DFT results

Formula  Symmetry  Method  V/N [A^3/atom]
ordered BiBr0.5Cl2.5  P1, triclinic  GGA-PBE  39.2
K2O6OsTa  Fm-3m, cubic  r²SCAN  12.3
AlCoCuHf  P3m1, trigonal  r²SCAN  14.2
Ca2AuSb  Fm-3m  GGA-PBE  26.6
CrNaO4Tc  Cm, monoclinic  r2SCAN+U  12.2
B2PbS4  Cc, monoclinic  GGA-PBE  21.3
Fe3P4Se2  P21/c, monoclinic  r²SCAN  13.8
F6InNaTl2  Fm-3m, cubic  r²SCAN  16.2
Cs2ZrI6  Fm-3m  GGA-PBE  48.2
As2Li2MgZn  P-4m2, tetragonal  r²SCAN  18.4
Ag3Co2F7  Imm2, orthorhombic  r2SCAN+U  13.1
Ag5SbTe4  Cmc21, orthorhombic  GGA-PBE  28.3
ClIZr  P21/m, monoclinic  r2SCAN+rVV10  27.1
F6PaTl  P42/m, tetragonal  r²SCAN  17.9
Sr2CrTaO6  Fm-3m  r²SCAN  12.3
CuAlB4  P6/mmm  r²SCAN  8.4